wurtzite-phase AlN in which 12.5% of the cations are replaced by magnesium and 12.5% by zirconium, with the substituents filling entire cation columns along the polar axis, no external stress, supercell composition Al36Mg6Zr6N48; r²SCAN+rVV10; mean Bader charge of Mg 1.70 e